Simulation summary

At the r2SCAN+rVV10 level, Pm-3n Mo3Si(110) on F-43m InP(110) shows a d_min (film–substrate) of 2.40 angstrom and a potential step due to the interface dipole of -0.686 eV.